formula & symmetry & case & functional & result \\
\hline
Ga$_{2}$Sb$_{4}$N$_{3}$As$_{3}$ & Pmm2 & - & DFT-LDA & formation energy 0.32 eV per atom \\
NaAuTe & F$\bar{4}$3m & - & DFT (PBEsol) & lowest optical phonon at the zone centre (negative if imaginary) 71.18 cm⁻¹ \\
Y$_{3}$InC & Pm$\bar{3}$m & - & DFT (PBEsol) & bulk modulus 84 GPa \\
Zr$_{2}$TiNi & P4/mmm & - & r2SCAN+rVV10 & density of states within about 0.2 eV of the Fermi level 1.013 states/eV per atom; mean Fermi velocity 2.811 10⁵ m/s \\
vanadium diselenide & R$\bar{3}$m & on the lattice of TaSe2 & HSE06+D3(BJ) & magnetic moment 0.35 μB per atom \\
AgCu$_{2}$AsSe$_{4}$ & I$\bar{4}$2m & - & TASK & density of states within about 0.2 eV of the Fermi level 0.053 states/eV per atom \\
YGaN2 & P-4m2 & - & PET-MAD-S 1.6 (machine-learned potential) & lowest optical phonon at the zone centre (negative if imaginary) 176.7 cm⁻¹ \\
Zn$_{3}$SSe$_{2}$ & Cmc2$_{1}$ & - & DFT (PBEsol) & density 5.026 g/cm³; mean distance to the nearest neighbour 2.361 Å; lattice constant a 11.73 Å; lattice constant b 6.772 Å; lattice constant c 6.421 Å; mean distance from the Zn site to its 4 nearest neighbours 2.400 Å \\